DFT results

diamond cubic Si (space group Fd-3m), Zn on Si's site next to interstitial Ni, net spin 2 μB at charge 0 and 1 μB at charge -1 by DD-r²SCAN + one-dimensional multiphonon theory with HSE06 coupling (remark: the spin is unsure; from an extrapolated curve; other routes probably dominate; such values missed their lab check badly, and real capture can be far faster) -> direct multiphonon electron capture cross-section at 300 K, charge state 0 5.3e-22 cm²
beta-gallium sesquioxide (space group C2/m), arsenic substituting for oxygen, O site with Ga coordination number 3 and average bond distance 1.91 Å, supercell moment 1 μB for charge 0, 0 μB for charge -1 by HISS + one-dimensional multiphonon theory with HSE06 coupling (remark: one charge is never the lowest (negative U); such values missed their lab check badly, and real capture can be far faster) -> direct multiphonon electron capture cross-section at 300 K, charge state 0 3.9e-16 cm²
4H-SiC (space group P63mc), interstitial Si, net spin 1 μB at charge -1 and 0 μB at charge -2 by r²SCAN + one-dimensional multiphonon theory with HSE06 coupling (remark: one charge is never the lowest (negative U); the carrier changes its orbital on the way; such values missed their lab check badly, and real capture can be far faster) -> direct multiphonon electron capture cross-section at 300 K, charge state -1 6.5e-18 cm²
monoclinic HfO2 (space group P21/c), Ti on Hf's site, net spin 0 μB at charge 0 and 1 μB at charge -1 by DD-r²SCAN + one-dimensional multiphonon theory with HSE06 coupling (remark: such values missed their lab check badly, and real capture can be far faster) -> direct multiphonon electron capture cross-section at 300 K, charge state 0 1.4e-18 cm²